Simulation summary

amorphous SiO2 surface with OH at an areal density of 4.1 nm⁻², surface O atom (bonded to Si, and to Si of the adsorbate; 0.3 Å below the adsorbate-free surface's top heavy atom; one of 2 alike) beside the adsorbed product of the step O-H* + O-SiH2Me* → (O)2SiHMe* + H2 (earlier: SiH3Me binds at O-H and loses H as H2), surface concentration Γ = 0.69 nm⁻²
functional: r²SCAN+rVV10
remark: one small patch, and a learned potential made the glass; the surface is metastable, as it has a lower form; the product may have lower forms
interatomic distance between bonded O and Si atoms: 1.62 Å
length of the O-Si bond to the adsorbed species: 1.64 Å